First-principles data

spinel nickel orthogermanate by r2SCAN+U => elongation of the equilibrium crystal shape 1, equilibrium morphology flatness 1, percentage area of the main crystallographic form in the equilibrium habit 42 %, sphericity Ψ of the equilibrium particle shape 0.965
TbNiZn(10-10) surface (space group P-62m), without spin polarization by DFT-r2SCAN => surface energy γ 1.41 J/m2
Sr2YbTaO6 (space group P21/c) by DFT-r2SCAN => atomic volume 13.8 Å³ per atom
δ-Ni5Ga3(130) surface, without spin polarization by DFT-r2SCAN => WF 4.39 eV
ZnBeGe2N4(010) surface (space group Pc) by DFT-r2SCAN (remark: on (010), nearest to Ge and N) => r2SCAN activation energy for H2 dissociation from the gas phase 0.068 eV, H2 dissociation barrier relative to the adsorbed molecule at the r2SCAN level 0.15 eV, transition-state energy ETS for dissociative adsorption of H2 (r²SCAN) 0.07 eV
Sr2Pd3 (space group Cmce) by DFT-r2SCAN => net spin moment 0.00 μ_B/atom
Mn2GaC MAX phase (space group P63/mmc) by DFT-r2SCAN => D_calc 7.05 g/cm3, energy above the lowest-energy combination of other phases -15 meV per atom, cohesive energy 4.40 eV per atom, density of states at the Fermi level 0.39 per eV per atom [measured: density 6.96 g/cm³ (theoretical density from lattice parameters)]
Ca2YSbO6 (space group R-3) by r2SCAN+U, at the ground state's structure => predicted Ce³⁺ 5d level position below the host CBM 0.10 eV
RbV5Se8 (space group C2/m) by r2SCAN+rVV10 => atomic volume 21.1 Å³ per atom
Si2BP (space group I-42d) by the study of doping limits (r2SCAN, against HSE06's band edges) => upper limit of the Fermi level under n-type doping, measured down from the CBM -0.868 eV, Fermi-level limit for hole doping, measured upward from the top of the valence band 0.12 eV
Gd3ScO (space group Pm-3m) by DFT-r2SCAN => atomic volume 23.8 Å³ per atom
ordered Ba0.75Ca0.25O(010) surface (space group Amm2) by DFT-r2SCAN => surface energy γ 0.57 J/m2
CaNiGa2 (space group Cmcm), (041) surface, no spin by DFT-r2SCAN => surface energy γ 1.04 J/m2
Y12Bi3SbO28 (space group C2/m) by r2SCANh => net spin moment 0.00 μ_B/atom
Ho2O2Se (space group P-3m1), (01-11) surface by HSE06, as a correction to r2SCAN+rVV10 (remark: 4f levels left out) => ionization energy (HSE06) 5.41 eV, electron affinity (EA) from the HSE06 hybrid functional 2.23 eV
CaBiO3(012) surface (space group P21/c) by r2SCAN+rVV10 => surface energy γ 0.98 J/m2
Ta3AlC(011) surface (space group Cmcm) by DFT-PBEsol => surface energy γ 2.85 J/m2
ThCo2Ge2 (space group I4/mmm) by DFT-r2SCAN => mean formation energy of a set of vacancies 1.78 eV
lithium strontium aluminum fluoride (space group P-31c) by DFT-r2SCAN => computed Eg 8.35 eV [measured: optical gap 10.4 eV (optical absorption edge)]
Zr2Mo3Ir (space group P63/mmc) by DFT-r2SCAN => compression modulus 214 GPa
α-Ga4GeO8 (space group C2/m) by r2SCANh => net spin moment 0.00 μ_B/atom
zinc pyroarsenate (space group C2/m) by DFT-HSE06 => ΔEf -1.39 eV per atom
La3Ir2 (space group R-3) by DFT-r2SCAN => D_calc 9.97 g/cm3, energy above the lowest-energy combination of other phases 10 meV per atom, cohesive energy 5.94 eV per atom, density of states at the Fermi level 0.80 per eV per atom
chalcopyrite copper gallium disulfide by the study of doping limits (r2SCAN, against HSE06's band edges) => Fermi-level limit for hole doping, measured upward from the top of the valence band -0.33 eV, upper limit of the Fermi level under n-type doping, measured down from the CBM 0.71 eV
LaPtIn(11-21) surface (space group P-62m) by DFT-r2SCAN => surface energy γ 0.98 J/m2
Ta6RhAu (space group Pm-3) by DFT-r2SCAN => atomic volume 17.3 Å³ per atom
Ho5Sb3 (space group P63/mcm) by DFT-r2SCAN => elongation of the equilibrium crystal shape 1, equilibrium morphology flatness 1.05, percentage area of the main crystallographic form in the equilibrium habit 44 %, surface energy weighted by Wulff facet area fractions 0.98 J/m2, E_f of a 5 nm nanoparticle -0.861 eV per atom, sphericity Ψ of the equilibrium particle shape 0.95
Cd2BeO3 (space group Cmc21) by derived from HSE06, and from the study of self-trapping (r2SCAN, with the carrier's self-interaction removed), with any spin-orbit correction => computed conduction band minimum relative to the small hole polaron level, with any spin-orbit correction to Eg 1.59 eV
kesterite AgCuZnSnS4(101) surface by r2SCAN+rVV10 => surface energy γ 0.58 J/m2
ThSi2-type yttrium disilicide (space group I41/amd) by DFT-r2SCAN => elongation of the equilibrium crystal shape 1, equilibrium morphology flatness 1.34, percentage area of the main crystallographic form in the equilibrium habit 55 %, surface energy weighted by Wulff facet area fractions 0.60 J/m2, E_f of a 5 nm nanoparticle -0.472 eV per atom, sphericity Ψ of the equilibrium particle shape 0.91
Ru2Rh3 (space group C2/m) by DFT-r2SCAN => G 189 GPa, Young's modulus 469 GPa
BaPd2PbAs (space group I4/mmm) by DFT-r2SCAN => ΔEf -0.74 eV per atom